crystal & symmetry & case & experiment & theory & result \\
\hline
VS & P-6m2 & - & - & DFT (r2SCAN) & C33 440.1 GPa; C44 133.0 GPa; maximum zone-centre phonon frequency ω_max of the modelled cell 408.8 cm⁻¹; ν (Hill average) 0.207; vL (polycrystal) 8.167 km/s; transverse wave speed cT in a polycrystalline solid 4.964 km/s \\
YRe₂Ga₂C & P4/mmm & - & - & hybrid DFT (HSE06) & C33 280.9 GPa; C44 79.01 GPa; ν (Hill average) 0.293; vL (polycrystal) 5.390 km/s; transverse wave speed cT in a polycrystalline solid 2.915 km/s; Debye temperature derived from elastic moduli 387.6 K \\
Ba₂AsCl & R-3m & - & - & DFT (PBEsol) & C33 32.86 GPa; C44 18.80 GPa; ν (Hill average) 0.260; vL (polycrystal) 3.312 km/s; transverse wave speed cT in a polycrystalline solid 1.887 km/s; Debye temperature derived from elastic moduli 190.8 K \\
TaTiSi & I4/mmm & - & - & hybrid DFT (HSE06) & C33 380.7 GPa; C44 102.4 GPa; ν (Hill average) 0.281; vL (polycrystal) 5.895 km/s; transverse wave speed cT in a polycrystalline solid 3.252 km/s; Debye temperature derived from elastic moduli 432.7 K \\
ScGeSbTe₄ & R3m & - & - & rVV10 & C33 45.98 GPa; C44 26.10 GPa; ν (Hill average) 0.251 \\
TlRhF₆ & R-3 & - & - & DFT (PBEsol) & C33 71.67 GPa; C44 36.70 GPa; ν (Hill average) 0.267; vL (polycrystal) 3.102 km/s; transverse wave speed cT in a polycrystalline solid 1.749 km/s; Debye temperature derived from elastic moduli 241.9 K \\
CaIr₂SiSn & I4mm & - & - & hybrid DFT (HSE06) & C33 171.1 GPa; C44 64.24 GPa; ν (Hill average) 0.251; vL (polycrystal) 4.694 km/s; transverse wave speed cT in a polycrystalline solid 2.705 km/s; Debye temperature derived from elastic moduli 335.7 K \\
SrCuIn2Ge & I4mm & - & - & DFT (PBEsol) & C33 115.0 GPa; C44 37.72 GPa; ν (Hill average) 0.259; vL (polycrystal) 3.961 km/s; transverse wave speed cT in a polycrystalline solid 2.258 km/s; Debye temperature derived from elastic moduli 265.2 K \\
Zr₂WTi₃ & R-3m & - & - & DFT (PBEsol) & C33 212.9 GPa; C44 26.96 GPa; ħω_p (directional average) 3.179 eV; in-plane Drude plasma frequency 3.135 eV; c-axis Drude plasma frequency 3.266 eV; ⟨ρλ⟩ (orientational average) 11.06 10⁻¹⁶ Ω m² \\
SnTaS₃Se & P3m1 & - & - & rVV10 & C33 43.19 GPa; C44 10.09 GPa; ν (Hill average) 0.264 \\
YLuTaAsO₈ & I-4m2 & - & - & DFT (PBEsol) & C33 314.3 GPa; C44 40.10 GPa; ν (Hill average) 0.340; vL (polycrystal) 5.554 km/s; transverse wave speed cT in a polycrystalline solid 2.732 km/s; Debye temperature derived from elastic moduli 383.5 K \\
TaB₂ & P6₃/mmc & - & TaB2 (P6/mmm): Debye temperature 452 K (calorimetric, low-temperature heat capacity) & hybrid DFT (HSE06) & C33 699.5 GPa; C44 273.9 GPa; ν (Hill average) 0.169; vL (polycrystal) 7.460 km/s; transverse wave speed cT in a polycrystalline solid 4.706 km/s; Debye temperature derived from elastic moduli 723.4 K \\
ordered Mg₂LaAl₀.₅In₀.₅O & I4/mmm & - & - & hybrid DFT (HSE06) & C33 181.3 GPa; C44 52.34 GPa; ν (Hill average) 0.223; vL (polycrystal) 5.420 km/s; transverse wave speed cT in a polycrystalline solid 3.236 km/s; Debye temperature derived from elastic moduli 389.7 K \\
4H-SiC & - & at a pressure of 2.5 GPa & SiC (4H, P63mc) at ambient pressure: C33 553 GPa (300 K), C44 163 GPa (300 K), Poisson's ratio 0.14 (single crystal, 298 K), longitudinal speed of sound 13.5 km/s, Debye temperature 1297 K; SiC (phase not stated) at ambient pressure: transverse speed of sound 7485 m/s (ceramic) & DFT (r2SCAN) & C33 593.3 GPa; C44 174.6 GPa; ν (Hill average) 0.163; vL (polycrystal) 12.53 km/s; transverse wave speed cT in a polycrystalline solid 7.950 km/s; Debye temperature derived from elastic moduli 1200 K \\
Hf₃NbCN₂ & I4mm & - & - & DFT (PBEsol) & C33 424.6 GPa; C44 126.1 GPa; ν (Hill average) 0.277; vL (polycrystal) 5.742 km/s; transverse wave speed cT in a polycrystalline solid 3.188 km/s; Debye temperature derived from elastic moduli 450.0 K \\
otavite (CdCO₃) & - & at a pressure of 1.5 GPa & - & DFT (PBEsol) & C33 106.3 GPa; C44 37.04 GPa; ν (Hill average) 0.353; vL (polycrystal) 5.596 km/s; transverse wave speed cT in a polycrystalline solid 2.668 km/s; Debye temperature derived from elastic moduli 397.9 K \\
VHfCN & P4/nmm & - & - & DFT (PBEsol) & C33 415.6 GPa; C44 135.3 GPa; ν (Hill average) 0.239; vL (polycrystal) 6.982 km/s; transverse wave speed cT in a polycrystalline solid 4.089 km/s; Debye temperature derived from elastic moduli 618.9 K \\
Li₂MgSiSe₄ & I-4 & - & - & DFT (PBEsol) & C33 45.08 GPa; C44 20.43 GPa; ν (Hill average) 0.333; vL (polycrystal) 3.972 km/s; transverse wave speed cT in a polycrystalline solid 1.987 km/s; Debye temperature derived from elastic moduli 231.9 K \\
Ti₂ZnAl₃ & P6₃/mmc & - & - & DFT (PBEsol) & C33 239.8 GPa; C44 82.94 GPa; ν (Hill average) 0.197; vL (polycrystal) 7.412 km/s; transverse wave speed cT in a polycrystalline solid 4.554 km/s; Debye temperature derived from elastic moduli 603.0 K \\
Ru2Pt3Ag & P4/mmm & - & - & hybrid DFT (HSE06) & C33 311.6 GPa; C44 93.85 GPa; ν (Hill average) 0.303; vL (polycrystal) 4.760 km/s; transverse wave speed cT in a polycrystalline solid 2.530 km/s; Debye temperature derived from elastic moduli 342.6 K \\
Sr₂TlIO₆ & R3 & - & - & DFT (PBEsol) & C33 45.98 GPa; C44 26.30 GPa; ν (Hill average) 0.303; vL (polycrystal) 3.823 km/s; transverse wave speed cT in a polycrystalline solid 2.032 km/s; Debye temperature derived from elastic moduli 263.8 K \\
TaTi₂SiC₄ & P3m1 & - & - & hybrid DFT (HSE06) & C33 314.6 GPa; C44 47.88 GPa; ν (Hill average) 0.339; vL (polycrystal) 7.091 km/s; transverse wave speed cT in a polycrystalline solid 3.498 km/s; Debye temperature derived from elastic moduli 502.6 K \\
LaIr2B2N & I4/mmm & - & - & hybrid DFT (HSE06) & C33 378.0 GPa; C44 96.45 GPa; ν (Hill average) 0.313; vL (polycrystal) 5.641 km/s; transverse wave speed cT in a polycrystalline solid 2.941 km/s; Debye temperature derived from elastic moduli 420.6 K \\
BaAuIn₅ & P4/mmm & - & - & DFT (PBEsol) & C33 80.72 GPa; C44 17.46 GPa; ν (Hill average) 0.302; vL (polycrystal) 3.100 km/s; transverse wave speed cT in a polycrystalline solid 1.650 km/s; Debye temperature derived from elastic moduli 184.2 K \\
SrS₃ & P-42₁m & - & - & DFT (PBEsol) & C33 80.64 GPa; C44 28.94 GPa; ν (Hill average) 0.234; vL (polycrystal) 4.877 km/s; transverse wave speed cT in a polycrystalline solid 2.875 km/s; Debye temperature derived from elastic moduli 342.2 K \\
RbK2LaCl6 & R3 & - & - & DFT (PBEsol) & C33 16.07 GPa; C44 5.81 GPa; ν (Hill average) 0.354; vL (polycrystal) 2.952 km/s; transverse wave speed cT in a polycrystalline solid 1.404 km/s; Debye temperature derived from elastic moduli 143.6 K \\
RhSc3S6 & R-3 & - & - & DFT (PBEsol) & C33 124.5 GPa; C44 59.60 GPa; maximum zone-centre phonon frequency ω_max of the modelled cell 370.9 cm⁻¹; ν (Hill average) 0.240; vL (polycrystal) 6.016 km/s; transverse wave speed cT in a polycrystalline solid 3.519 km/s \\
WHfS₃Se & P3m1 & - & - & rVV10 & C33 51.36 GPa; C44 14.97 GPa; ν (Hill average) 0.217 \\
Mg₅PdSn & P4/mmm & - & - & SG4 & C33 82.00 GPa; C44 38.45 GPa; ν (Hill average) 0.250; vL (polycrystal) 5.010 km/s; transverse wave speed cT in a polycrystalline solid 2.893 km/s; Debye temperature derived from elastic moduli 346.9 K \\
PbCd₃Se₄ & I-42m & - & - & DFT (PBEsol) & C33 53.48 GPa; C44 4.54 GPa; ν (Hill average) 0.439; vL (polycrystal) 3.049 km/s; transverse wave speed cT in a polycrystalline solid 1.007 km/s; Debye temperature derived from elastic moduli 109.1 K \\
NaLiSe & P4/nmm & - & - & DFT (PBEsol) & C33 55.56 GPa; C44 20.44 GPa; ν (Hill average) 0.233; vL (polycrystal) 4.398 km/s; transverse wave speed cT in a polycrystalline solid 2.594 km/s; Debye temperature derived from elastic moduli 316.8 K \\
LaAgCuAl3 & P-6m2 & - & - & DFT (PBEsol) & C33 179.3 GPa; C44 65.20 GPa; ħω_p (directional average) 4.342 eV; in-plane Drude plasma frequency 4.476 eV; c-axis Drude plasma frequency 4.060 eV; ⟨ρλ⟩ (orientational average) 17.28 10⁻¹⁶ Ω m² \\